Ag₃NbS₂TeSe (space group #8), (001) in-plane biaxial strain of -1% by DFT (PBEsol) -> total (electronic + ionic) dielectric constant 6.8
GeSe2O6 (space group P21/c), +1% biaxial strain in the (100) plane by DFT (PBEsol) -> total (electronic + ionic) dielectric constant 8.3